With r2SCAN+D3(BJ), we obtain for Ti2TaRu6Al3 (P-3m1) a DOS within ~0.4 eV of E_F of 0.654 states/eV per atom.

With DFT-r2SCAN, we obtain for a neutral vacant titanium site in In3Ti (I4/mmm, no. 139) (36-site supercell) a DOS within ~0.4 eV of E_F of 0.507 states/eV per atom.